Crystal & Symmetry & Case & Method & Remark & Result \\
\hline
Pt$_{2}$Te$_{2}$Cl$_{3}$F & P1, no. 1 & - & GAM & doubtful: it includes the strain energy of another functional's geometry & formation energy -0.60 eV per atom \\
NbMnTe$_{4}$ & P2/m, no. 10 & in the unit cell of IrMnTe$_{4}$ & HSE06 & - & net magnetic moment 0.71 μB per atom \\